- B on C's site near the interface of SiO2 on the polar faces of 4H-SiC, 6.4 Å into the 4H-SiC from interface 1, the Si face, (0001), of 4H-SiC against SiO2: HISS (remark: one site in one model; the same calculation in HSE06 missed its lab check) trap energy ET − EV for the +1/0 transition, with EV of 4H-SiC 0.18 eV, trap energy ET − EV for the 0/-1 transition, with EV of 4H-SiC 0.84 eV